{"formula": "SrCo2Ga5(100)", "sg": "Immm", "case": "film 4.0 angstroms in thickness", "xc": "HSE12", "workfunction [eV]": 3.21}
{"formula": "ScZrZn3", "case": "(010)-oriented film, thickness t ≈ 13 Å (ordered-cell indices), Mg substitution at the outermost Sc sites", "xc": "HSE06", "workfunction [eV]": 3.75}
{"formula": "CuGa2Te4(101)", "sg": "I-42m", "case": "film 5.2 angstroms in thickness", "xc": "HSE06", "workfunction [eV]": 5.65}
{"formula": "Ag5Cu(010)", "sg": "Cm", "case": "film 7.1 angstroms in thickness", "xc": "r2SCAN", "workfunction [eV]": 4.14}
{"formula": "PtZnIn(110)", "sg": "F-43m", "case": "film 6.5 angstroms in thickness", "xc": "r2SCAN", "workfunction [eV]": 4.29}
{"formula": "MnGaB(110)", "sg": "Cmmm", "case": "film 8.3 angstroms in thickness", "xc": "r2SCAN", "workfunction [eV]": 4.50}
{"formula": "Ni3AuBi8(0001)", "sg": "R-3", "case": "film 3.7 angstroms in thickness", "xc": "HISS", "workfunction [eV]": 3.99}
{"formula": "Pt4Cu(100)", "sg": "I4/m", "case": "film 9.1 angstroms in thickness", "xc": "r2SCAN", "workfunction [eV]": 5.22}
{"formula": "NdRu2Ge2", "sg": "I4/mmm", "case": "(100) surface, 6.3 Å film", "xc": "TASK", "workfunction [eV]": 3.79}
{"formula": "LuCuAs2(100)", "sg": "P4/nmm", "case": "film 3.8 angstroms in thickness", "xc": "vdW-DF", "remark": "doubtful", "workfunction [eV]": 4.33}
{"formula": "Ni2CuAl", "sg": "Pmmm", "case": "(110) surface, 4.1 Å film", "xc": "HSE12s", "workfunction [eV]": 4.59}
{"formula": "Cu3Au-type Pt3In(111)", "case": "film 4.6 angstroms in thickness", "xc": "HSE06", "workfunction [eV]": 5.00}